the reaction CH2C(CH)OH* → CH2C(CH)O* + H* on Ru(10-15); rev-vdW-DF2; stretched O-H bond length in the TS geometry (bond breaking): 1.36 Å; magnitude of the imaginary frequency at the transition state in the rigid-slab approximation: 1296 cm-1; Q_ads^TS (Bader, net): -0.78 e; ΔE_ZPE‡ for the forward reaction: -0.17 eV
OH-terminated amorphous SiO2 (4.1 OH nm⁻²), reaction O-H* + Ru(EtCp)2 → O-Ru(EtCp)* + EtCpH (Ru(EtCp)2 = bis(ethylcyclopentadienyl)ruthenium) at a full inhibitor layer of (dimethylamino)trimethylsilane (bound by SiMe3(NMe2) + H* → SiC3H9* + C2H7N; 2.8 per nm²), less one molecule per cell,, 1.45 nm² cell, gas at 10 Pa; transition-state theory on HSE06-D3(BJ)//r2SCAN+rVV10 (remark: not checked against measurements; one patch of a glass that a learned potential made; the slab has a lower form; with estimated vibrations); activation energy for reaction out of the adsorbed state from the Arrhenius equation at 250 °C: 2.83 eV; log10 k_fwd (k_fwd in s⁻¹, adsorbed reactant) at 250 °C: -16.2; log10 of the backward rate constant (s⁻¹) at 250 °C: 3.5; Ea,des of the gaseous product at 250 °C (Arrhenius): 1.01 eV; log10 of the rate coefficient for desorption of the gaseous product in s⁻¹ at 250 °C: 8.0; decadic logarithm of the reaction probability per incident molecule at 250 °C: -27.4
amorphous multicomponent oxide with In, Ga and Zn cations in a mole ratio of 10:1:1, In atom (neighbours O at 2.11, 2.12, 2.13 and 2.15 Å; nearest metal In at 3.32 Å; 2.16 Å from the defect) with the most spin in its sphere at an O vacancy (charge +1; the missing O was bonded to 4 In; nearest metals In at 2.2 Å, In at 2.3 Å, In at 2.4 Å and In at 2.7 Å); r2SCAN (remark: a learned potential made the glass; it may ionize in a larger cell; this form is never the stable one in HSE06); s-like net spin within the atom's PAW radius: 0.063 electrons; p-orbital spin population in the atom's PAW sphere: 0.043 electrons; nd↑ − nd↓ in the atom's PAW sphere: 0.004 electrons
gaseous B(OiPr)2, name: diisopropoxoboron; CCSD(T)//ωB97X-D3(BJ) (remark: not checked against measurements); vertical ionisation energy (VIE): 7.48 eV; IE_ad: 5.54 eV; vertical electron affinity: 0.25 eV; AEA: 0.57 eV; anion vertical electron detachment energy (VEDE): 0.94 eV
amorphous Ga2O3, O atom (bonded to 2 Ga; 3.03 Å from the defect) at an O vacancy holding two H (charge +2; as one H on metal and a hydroxyl; the missing O was bonded to 4 Ga; nearest metals Ga at 1.8 Å, Ga at 2.1 Å, Ga at 2.2 Å, Ga at 2.4 Å and Ga at 3.3 Å); LAK on r2SCAN geometries (remark: such values missed their lab check; a learned potential made the glass); electric quadrupole coupling constant C_Q of the O-17 nucleus: -5.17 MHz
ZnF2(110) surface, reaction Zn* + 2 F* + CH3OH(g) → Zn vacancy + ZnF(OCH3)(g) + HF(g) at a top Zn atom (originally bonded to 5 F), 1.65 nm² cell; r2SCAN+rVV10 (remark: this method missed its lab check on which materials etch); net reaction energy per atom removed: 4.39 eV
beta-silicon nitride, Fe incorporated on the Si sublattice, charge -1, 5 unpaired electrons, no free-carrier scattering, 1e20 defects/cm³; HSE06 (partly with r2SCAN force constants) + T-matrix and Boltzmann transport (remark: the same calculation in r2SCAN missed its lab check on dopants that give free carriers; leaves out scattering by the defect's spin or reorientation; this method makes the pure crystal's conductivity far too high); mean inverse phonon lifetime at 2 THz from the defect mass difference alone: 0.14 ns⁻¹; mean inverse phonon lifetime at 3 THz from the defect mass difference alone: 1.0 ns⁻¹; mean inverse phonon lifetime at 4 THz from the defect mass difference alone: 2.9 ns⁻¹; mean inverse phonon lifetime at 6 THz from the defect mass difference alone: 29 ns⁻¹; mean inverse phonon lifetime at 8 THz from the defect mass difference alone: 45 ns⁻¹; mean inverse phonon lifetime at 12 THz from the defect mass difference alone: 34 ns⁻¹
the reaction Al(CH3CH(CH2)CH3)Cl* → Al(CH3CH(CH2)CH3)* + Cl* on Al-terminated Al3Ta(110); rev-vdW-DF2 (remark: this method missed its lab check; no saddle was found on the path; the top lies below the separated reactants or products); maximum energy along the proposed reaction path, relative to the adsorbed reactant: 0.37 eV
unsupported (011) nanosheet comprising 8 cationic layers of orthorhombic Pca21-Hf0.5Zr0.5O2, polar axis c, Hf and Zr in alternate planes, with 1 H2O taken up on each face per 37 Å² cell; r2SCAN+rVV10 (remark: not checked against measurements; it may have no barrier to the lower form; only metastable); mean cation–O bond length for 3-coordinate O on the positively polarized surface: 2.11 Å; mean net Bader charge of O coordinated to 3 metal atoms at the positive polar face: -1.31 e; mean bond distance to the cation for 1-coordinate OH on the positively polarised face: 2.01 Å; average QTAIM charge of OH with 1 cation neighbor at the surface with positive polarization charge: -0.67 e; average M–(μ_2-OH) bond length at the P+ surface: 2.20 Å; average QTAIM charge of OH with 2 cation neighbors at the surface with positive polarization charge: -0.71 e
polar orthorhombic (Pca21) Hf0.5Zr0.5O2 with Sc on 6.25% of the cation sites and compensating vacancies on 1.56% of the O sites, (001) film at -1% biaxial strain, one quasi-random Hf15Zr15Sc2O63 cell, uniform polarization reversal with the polar and spacer layers swapping roles; r2SCAN+rVV10 (remark: not checked against measurements); polarisation switching barrier: 55.7 meV per formula unit; ΔE between final and initial polarization states, E_final − E_initial, with dopants kept on their original sites: 15.7 meV per formula unit; switched charge density along c divided by two (Ps): 52.8 μC/cm2
rutile-type TiO2 incorporating 3 Ga on the Ti sublattice and 1 Ga in the interstices per 16 formula units, lowest arrangement found, stress-free, space group P1; DD-PBE0 on r2SCAN+rVV10 geometries (remark: not checked against measurements; the rutile cell can't hold a distortion that may lower it); theoretical band gap: 3.69 eV
gas-phase dissociative ionization e⁻ + RuCpMe(CO) → RuCpMe⁺ + CO + 2 e⁻; B2GP-PLYP-D3(BJ)//ωB97X-D3(BJ) (remark: not checked against measurements); thermodynamic threshold energy at 0 K: 9.06 eV